## Ca2Ti2SnSiO10 [C2], (010) in-plane biaxial strain of +2.25%
rigid-ion Morse (force field) results
lowest zone-centre optic mode frequency (negative when imaginary): 10.74 cm-1

## Hf3Zr3As3P2N [Cm]
r2SCAN meta-GGA results
enthalpy of formation: -1.4 eV per atom

## Mg2RuIn [P6_3/mmc]
DFT (PBEsol) results
enthalpy of formation: 0.0 eV per atom

## In4GaP2Sb3 [R3m]
SevenNet-l3i5+D3(BJ) (machine-learned potential) results
elastic tensor component C44: 13.96 GPa
Poisson's ratio (Hill): 0.334
calculated Vickers hardness (empirical relation): 2.648 GPa
longitudinal wave velocity of the polycrystalline aggregate: 3.635 km s⁻¹
v_t (polycrystal): 1.813 km s⁻¹
Debye temperature Θ_D from the average sound velocity: 195.4 K